amorphous In-Ga oxide (In:Ga = 3:1), 18 Ga atoms, defect-free, quenched sample 6 | HSE06 on r²SCAN geometries (remark: such values missed their lab check; a learned potential made the glass) | mean absolute ⁷¹Ga quadrupolar coupling constant C_Q over all sites: 15.7 MHz | mean absolute value of C_Q (eQV_zz/h) for ⁷¹Ga in the 10 GaO4 units: 16.3 MHz | mean absolute value of C_Q (eQV_zz/h) for ⁷¹Ga in the 6 GaO5 units: 15.6 MHz
amorphous phase of In-Ga-Zn-O with 5:1:3 cation stoichiometry, 8 Ga atoms, defect-free quenched configuration #6 | HSE06 on r²SCAN geometries (remark: such values missed their lab check; a learned potential made the glass) | mean absolute ⁷¹Ga quadrupolar coupling constant C_Q over all sites: 18.3 MHz | mean absolute value of C_Q (eQV_zz/h) for ⁷¹Ga in the 4 GaO4 units: 17.9 MHz | mean absolute value of C_Q (eQV_zz/h) for ⁷¹Ga in the 3 GaO5 units: 18.0 MHz
amorphous phase of In-Ga-Zn-O with 3:2:1 cation stoichiometry, 24 Ga atoms, defect-free quenched configuration #6 | DFT-r2SCAN (remark: such values missed their lab check; a learned potential made the glass) | mean absolute ⁷¹Ga quadrupolar coupling constant C_Q over all sites: 15.9 MHz | mean absolute value of C_Q (eQV_zz/h) for ⁷¹Ga in the 18 GaO4 units: 15.9 MHz | mean absolute value of C_Q (eQV_zz/h) for ⁷¹Ga in the 5 GaO5 units: 14.1 MHz
amorphous phase of In-Ga-Zn-O with 2:3:1 cation stoichiometry, 36 Ga atoms, defect-free quenched configuration #7 | DFT-r2SCAN (remark: such values missed their lab check; a learned potential made the glass) | mean absolute ⁷¹Ga quadrupolar coupling constant C_Q over all sites: 17.7 MHz | mean absolute value of C_Q (eQV_zz/h) for ⁷¹Ga in the 28 GaO4 units: 16.7 MHz | mean absolute value of C_Q (eQV_zz/h) for ⁷¹Ga in the 8 GaO5 units: 21.2 MHz